crystal, symmetry, method, remark, ΔHf [eV per atom]
zirconium antimonide Zr5Sb4, "P6_3/mcm, #193", PET-MAD-S 1.6 (machine-learned potential), -, -0.79
barium gold oxide BaAuO2, "Cmmm, #65", GAM, -, -1.14
intermetallic MgZrAu, "P-62m, #189", SevenNet-l3i5 (machine-learned potential), -, -0.46
ClGeI, "Pnma, #62", optB88-vdW, -, -1.08
calcium tin zinc oxide CaSn2ZnO4, "Imm2, #44", SevenNet-l3i5+D3(BJ) (machine-learned potential), -, -1.62
intermetallic Mg3Sn5, "Pmmm, #47", DFT-LDA, -, -0.12
C2H3CuClN, "P2_1/m, #11", vdW-DF-cx, doubtful: it includes the strain energy of another functional's geometry, -0.05
barium lead tin oxide BaPbSn2O6, "P4/mmm, #123", DFT-LDA, doubtful: it includes the strain energy of another functional's geometry, -2.16
intermetallic Hf3TaSn2, "P-3m1, #164", revTPSS, doubtful: it includes the strain energy of another functional's geometry, -0.32
scandium indium nitride Sc2InN, "R-3m, #166", DFT (PBEsol), -, -1.30
magnesium lead sulfide Mg2PbS3, "P-3m1, #164", DFT (PBEsol), -, -1.14
intermetallic ScAg5, "C2/m, #12", SevenNet-0 (machine-learned potential), -, -0.16
niobium cadmium iodide NbCdI4, "C2/m, #12", vdW-DF-cx, -, -0.77
intermetallic Ag4Mg5Al, "P4/mmm, #123", HSE06 hybrid DFT, doubtful: it includes the strain energy of another functional's geometry, -0.16
C10H4F2O2Te, "Pnma, #62", rVV10, -, -0.27
tantalum niobium tungsten carbide TaNb2WC4, "R3m, #160", OFR2, -, -0.48
AgH4NS4W, "I-4, #82", rev-vdW-DF2, -, -0.43
Li2HgSiSe4, I-42m, r2SCAN meta-GGA, -, -0.84
intermetallic CeNiCd, "P-62m, #189", r²SCAN+rVV10, -, -0.24
intermetallic Mn6CoNi, "P-6m2, #187", PET-OMat-S (machine-learned potential), -, -0.01
strontium manganese iron oxide Sr3MnFeO7, "Cmmm, #65", HSE06 hybrid DFT, doubtful: it includes the strain energy of another functional's geometry, -2.29
barium molybdenum chloride BaMoCl6, "R-3, #148", r2SCAN meta-GGA, -, -1.76
Ti3Ru3C4, P3m1, MACE-MPA-0 (machine-learned potential), doubtful: it relaxed to a cell whose proportions differ from the given one's by over 8%, 0.02
Ba3CaSn2O9, P-3m1, BEEF-vdW, doubtful: it includes the strain energy of another functional's geometry, -2.24